PET-OMAD-S (machine-learned potential) gives Rb2MoO2S2 (C2/c) a volume per atom of 24.9 Å^3/atom. optB88-vdW gives a Sn_Sb center in Y8GaSb3Te4 (R-3m) (1 out of 6) an average DOS within approximately ±0.4 eV of the Fermi level of 0.309 states/eV per atom. SevenNet-l3i5 (machine-learned potential) predicts that Y6AsSb5 (C2/m) has a Hill shear modulus of 29.28 GPa, an isotropic Young's modulus in the Voigt–Reuss–Hill (VRH) scheme of 75.94 GPa, a Poisson's ratio (Hill) of 0.297, a v_L (polycrystal) of 4.188 km s⁻¹, a v_t (polycrystal) of 2.250 km s⁻¹ and a Debye temperature Θ_D from the average sound velocity of 243.1 K. PET-MAD-S 1.6 (machine-learned potential) gives the barium palladium germanide Ba2PdGe (R3m) a heat of formation of -0.66 eV/atom. r²SCAN+D3(BJ)-ATM gives a V_Mg^0 center in magnesium zinc telluride Mg2Zn5Te7 (Imm2) (28-atom cell, chemical potentials of the pure elements) an energy of formation of 3.82 eV. HSE06 hybrid DFT gives a HNiOCl(11-20) slab (P63mc) (slab thickness = 8.3 Å) a magnetic moment per atom of 0.50 μB per atom. HSE06 hybrid DFT gives an AlSiCN(11-20) slab (P3m1) (slab thickness = 10.8 Å) a computed lowest direct bandgap of 3.161 eV. HISS gives the (110) surface of Ta3MoN4 (P2/m) (10.0 Å film) an E_vac − E_F of 4.36 eV.